We ran ωB97M-V/SMD//B3LYP-D4 on the aqueous AlF2(H2O)-OAl(OH)2(H2O) + HF2⁻ reaction (Al–O cleavage, Al2O3 cluster model) (pathway with the entering group first bound to the metal, at 1 M etchant with 3 more explicit waters) (remark: this method missed its lab check; includes the metal's uptake of water; the metal may hold too few waters; forms with a further bridge, which can be much lower, were left out) and found that its free energy of the product complex with respect to the isolated reactants at 25 °C is -53.8 kJ/mol.
We ran r2SCAN-D4/SMD//B3LYP-D4 on the aqueous cleavage of the Ge-O bond of Ge(OH)2F-OSiH3 (a cluster model of SiGe's oxide) by H2O2 (keeping its O-O bond) (with 3 extra explicit water molecules and 1 M etchant, via an associative route) (remark: this method missed its lab check) and found that its free energy of the product complex with respect to the isolated reactants at 25 °C is 21.1 kJ/mol.
We ran ωB97M-V/SMD//B3LYP-D4 on the aqueous In(OH)F(H2O)-NHIn(OH)2(H2O) + HF2⁻ reaction (In–N cleavage, InN cluster model) (pathway with the entering group first bound to the metal, at 1 M etchant with 3 more explicit waters) (remark: this method missed its lab check; includes the metal's uptake of water; the metal may hold too few waters; forms with a further bridge, which can be much lower, were left out) and found that its free energy of the product complex with respect to the isolated reactants at 25 °C is -50.5 kJ/mol.
We ran LC-ωPBE-D3(BJ)/SMD//B3LYP-D4 on the aqueous Si(GeH3)(OH)2-GeH3 + HF2⁻ reaction (Si–Ge cleavage, SiGe cluster model) (with 3 extra explicit water molecules and 1 M etchant, via an associative route) (remark: this method missed its lab check) and found that its free energy of the product complex with respect to the isolated reactants at 25 °C is -79.6 kJ/mol.
When the aqueous cleavage of the Ge-O bond of Ge(OH)3-OGe(OH)3 (a cluster model of GeO2) by acid hydrolysis with H3O⁺ (3 further explicit waters, etchant at 1 mol/L, associative path) is calculated with LC-ωPBE-D3(BJ)/SMD//B3LYP-D4 (remark: this method missed its lab check; probably too high, as the hydronium must stay beside the bond), the free energy of the product complex with respect to the isolated reactants at 25 °C is 38.2 kJ/mol.
We ran PBE0-D3(BJ)/SMD//B3LYP-D4 on the aqueous cleavage of the Si-O bond of SiF3-OSiH3 (a cluster model of SiO2) by two HF (3 further explicit waters, etchant at 1 mol/L, its parts already together, associative path) (remark: this method missed its lab check) and found that its free energy of the product complex with respect to the isolated reactants at 25 °C is 3.9 kJ/mol.
We ran ωB97M-V/SMD//B3LYP-D4 on Si-Si bond cleavage in Si(OH)3-SiH2OH (a cluster model of silicon) by HF2⁻ in aqueous solution (with 3 extra explicit water molecules and 1 M etchant, via an associative route) (remark: this method missed its lab check) and found that its free energy of the product complex with respect to the isolated reactants at 25 °C is -132.8 kJ/mol.
When the cleavage of the Ge–O bond by H3PO4 in water for the Ge(OH)3-OSi(OH)3 cluster model of oxidized SiGe (with 3 extra explicit water molecules and 1 M etchant, via an associative route) is calculated with ωB97M-V/C-PCM//B3LYP-D4 (remark: this method missed its lab check), the free energy of the product complex with respect to the isolated reactants at 25 °C is 15.9 kJ/mol.